Calculated properties

formula, system, theory, remark, silicon–carbon bond length [angstrom], Si–O bond length to the surface [angstrom], height z (z = 0 at the top heavy atom of the adsorbate-free surface) [angstrom]
hydroxylated m-ZrO2(001) at a bridging OH coverage of 7.5 nm⁻², "Si atom (in C3H9Si; bonded to 3 C, and to O of the surface) of the adsorbed product of the step O-H* + SiMe3(NMe2) → O-SiMe3* + HNMe2, coverage 0.93 per nm²", r2SCAN+rVV10, the product may have lower forms, 1.87, 1.66, 1.6